Calculated properties

Rb₂PdCl₃F (Amm2) was studied in r2SCAN+rVV10, where its calculated energy band gap equals 1.80 eV.

Ba₂MnS₃ (Pnma) was studied in HSE06 hybrid DFT, where its calculated energy band gap equals 2.78 eV.

Within HSE06 hybrid DFT, MgPtCm₂O₆ (P2₁/c) is found to have a calculated energy band gap of 3.81 eV.

Ba₂YCrO₆ (Fm-3m) was studied in HSE06 hybrid DFT, where its calculated energy band gap equals 1.85 eV.

Within HSE06 hybrid DFT, CsHg₂F₇ (Cmmm) is found to have a calculated energy band gap of 0.00 eV.

La7AgMn8O24 (Pm-3m) was studied in HSE06 hybrid DFT, where its calculated energy band gap equals 0.00 eV.

Within HSE06 hybrid DFT, RhSbO₄ (Imma) is found to have a calculated energy band gap of 3.31 eV.

PtGa₈O₈ (Fm-3m) was studied in HSE06 hybrid DFT, where its calculated energy band gap equals 2.89 eV.

Within HSE06 hybrid DFT, LiAuCm4O8 (Cmmm) is found to have a calculated energy band gap of 2.67 eV.

Ce₄ON₃ (Cmmm) was studied in HSE06 hybrid DFT, where its calculated energy band gap equals 0.00 eV.

CaB₄Se₇ (Pmn2₁) was studied in r2SCAN meta-GGA, where its calculated energy band gap equals 2.63 eV.

Ti₂Pd₂Zn₃ (C2/m) was studied in r2SCAN meta-GGA, where its calculated energy band gap equals 0.00 eV.

Within HSE06 hybrid DFT, CrSn2F6 (C2/c) is found to have a calculated energy band gap of 3.15 eV.

C18H13BrN2O2 (Pc) was studied in HSE06 hybrid DFT, where its calculated energy band gap equals 2.66 eV.

Within HSE06 hybrid DFT, PbZrF6 (Fm-3m) is found to have a calculated energy band gap of 6.93 eV.

Within HSE06 hybrid DFT, Li₂MgH₄ (Pbam) is found to have a calculated energy band gap of 4.57 eV.

C₁₈H₁₂CuS₁₂ (P-1) was studied in HSE06 hybrid DFT, where its calculated energy band gap equals 0.26 eV.

Within HSE06 hybrid DFT, Y₄C₇ (P2₁/c) is found to have a calculated energy band gap of 0.31 eV.

Within HSE06 hybrid DFT, AgTiF₅ (C2/c) is found to have a calculated energy band gap of 3.41 eV.

C₄H₈N₂O₂ (Pbca) was studied in HSE06 hybrid DFT, where its calculated energy band gap equals 6.04 eV.

Within HSE06 hybrid DFT, VMoTe₄ (P-6m2) is found to have a calculated energy band gap of 0.47 eV.

Cs3Nb2S11 (P21/c) was studied in HSE06 hybrid DFT, where its calculated energy band gap equals 2.39 eV.

TiMo₂S₄ (C2/m) was studied in HSE06 hybrid DFT, where its calculated energy band gap equals 0.30 eV.

Within HSE06 hybrid DFT, SrLaAsTe (R3m) is found to have a calculated energy band gap of 1.32 eV.

Th₆AsP₂S₃ (C2/m) was studied in r2SCAN meta-GGA, where its calculated energy band gap equals 0.00 eV.

lithium chromate(V) (Li₃CrO₄) (Pc) was studied in HSE06 hybrid DFT, where its calculated energy band gap equals 2.38 eV.

Within HSE06 hybrid DFT, SrCa₇Mn₅Ti₃O₂₄ (Cm) is found to have a calculated energy band gap of 1.96 eV.

C₁₂H₁₂CdCl₂N₄ (P-1) was studied in HSE06 hybrid DFT, where its calculated energy band gap equals 4.51 eV.

Y₄N₂S (C2/m) was studied in HSE06 hybrid DFT, where its calculated energy band gap equals 0.00 eV.

Ag₃UBr₂Cl₆ (C2/m) was studied in HSE06 hybrid DFT, where its calculated energy band gap equals 1.88 eV.

AcPd2Al3 (P6/mmm) was studied in r2SCAN meta-GGA, where its calculated energy band gap equals 0.00 eV.

K₂Np(BO₃)₂ (R-3m) was studied in HSE06 hybrid DFT, where its calculated energy band gap equals 3.73 eV.